First-principles data

ZrMn6GaSn5 (space group P-6m2) by r²SCAN => a-axis length 5.551 Å, cell parameter along the c axis 8.972 Å
AlW2Ta (space group Immm, #71) by GGA-PBEsol => a-axis length 4.488 Å, lattice parameter b 4.492 Å, cell parameter along the c axis 6.283 Å, crystallographic density Dx 15.09 g/cm3, average nearest-neighbor distance ⟨dNN⟩ 2.739 Å, average nearest-neighbor distance around Ta (CN = 8) 2.740 Å
BaCu3O4 (space group Cmmm), Ti substituting for Cu (site 1 of 2), 1 in 12 by GGA-PBEsol => a-axis length 5.531 Å, lattice parameter b 10.93 Å, cell parameter along the c axis 3.936 Å, mean dopant-site bond length (CN = 4) 1.909 Å, relative change in volume per atom 1.051 %
GaIn7As4Sb4 (space group Pm, #6), selenium at the arsenic position (site 4 of 4), 1 of 8 replaced by r²SCAN => a-axis length 7.711 Å, lattice parameter b 4.487 Å, cell parameter along the c axis 14.72 Å, mean dopant-site bond length (CN = 4) 2.778 Å, relative change in volume per atom 0.964 %
Nb8As3P5 (space group Pmm2, #25), tantalum at the niobium position (site 8 of 8), 12.5% Ta-doped by r²SCAN => a-axis length 3.372 Å, lattice parameter b 3.387 Å, cell parameter along the c axis 23.18 Å, mean dopant-site bond length (CN = 6) 2.598 Å, relative change in volume per atom -0.157 %
MnCrIn2O6 (space group P1, #1), phosphorus at the oxygen position (site 4 of 6), 1 of 18 replaced by r²SCAN => a-axis length 5.224 Å, lattice parameter b 5.362 Å, cell parameter along the c axis 5.406 Å, mean dopant-site bond length (CN = 4) 2.390 Å, relative change in volume per atom 3.369 %
rock salt KI by r²SCAN => a-axis length 7.092 Å, crystallographic density Dx 3.091 g/cm3, average nearest-neighbor distance ⟨dNN⟩ 3.546 Å, average nearest-neighbor distance around I (CN = 6) 3.546 Å [experimental value: a = 7.052 Å (NaCl structure, x-ray diffraction), density = 3.13 g/cm³ (B1)]
Sn2AgAu7Sb2 (space group C2/m, #12) by GGA-PBEsol => a-axis length 5.702 Å, lattice parameter b 5.705 Å, cell parameter along the c axis 16.55 Å
BaCuSe2, (001) film, about 9 Å thick (on the ordered crystal's own axes) by GGA-PBEsol => a-axis length 4.559 Å, average nearest-neighbor distance ⟨dNN⟩ 2.630 Å, thickness t measured between outermost atomic centres 6.822 Å
AlCoGe (space group P4/nmm, #129), lead at the germanium position, 1 of 8 replaced by r²SCAN => a-axis length 3.967 Å, cell parameter along the c axis 5.535 Å, mean dopant-site bond length (CN = 10) 2.785 Å, relative change in volume per atom 3.196 %
CuPd2Mg (space group C2/m, #12), cobalt at the copper position, 1 of 8 replaced by GGA-PBEsol => a-axis length 5.865 Å, lattice parameter b 5.868 Å, cell parameter along the c axis 7.149 Å, mean dopant-site bond length (CN = 14) 2.808 Å, relative change in volume per atom 0.102 %
PtAu2Zn (space group P4/mmm), Ni substituting for Au, 1 in 16 by r²SCAN => a-axis length 3.928 Å, cell parameter along the c axis 4.064 Å, mean dopant-site bond length (CN = 12) 2.736 Å, relative change in volume per atom -1.333 %
NbLaBa2O6 (space group C2/m, #12), arsenic at the oxygen position (5-fold site), 1 of 24 replaced by r²SCAN => a-axis length 10.49 Å, lattice parameter b 6.044 Å, cell parameter along the c axis 6.261 Å, mean shortest interatomic distance from the doping site 2.630 Å, relative change in volume per atom 3.879 %
orthorhombic perovskite MnKF3 (space group Pnma, #62), cadmium at the manganese position, 1 of 8 replaced by HSE (remark: not the ground state) => a-axis length 5.966 Å, lattice parameter b 8.459 Å, cell parameter along the c axis 5.976 Å, mean dopant-site bond length (CN = 6) 2.211 Å, relative change in volume per atom 1.393 %
Sr2SbSnAs (space group P-1) by r²SCAN => a-axis length 4.509 Å, lattice parameter b 7.120 Å, cell parameter along the c axis 11.30 Å
GaGe2Sb (space group I-42d) by r²SCAN => a-axis length 5.918 Å, cell parameter along the c axis 11.89 Å